Simulation summary

At the r2SCAN meta-GGA level, Au substituting for Cu in Y2PdCuAl4 (Amm2) (1 in 4) shows an a-axis length of 6.821 Å, a unit-cell parameter b of 4.278 Å, a c lattice constant of 10.23 Å, a ⟨d⟩ from the doped site to its 9 NNs of 2.791 Å and a relative variation of the volume per atom of 0.786 %. At the HSE06 hybrid DFT level, an In substitutional on Hf in MoV<sub>2</sub>HfO<sub>10</sub> (Pmn2<sub>1</sub>, #31) (1 in every 4 substituted) shows an a-axis length of 5.595 Å, a unit-cell parameter b of 11.94 Å, a c lattice constant of 7.064 Å, a ⟨d⟩ from the doped site to its 6 NNs of 2.110 Å and a relative variation of the volume per atom of 0.848 %.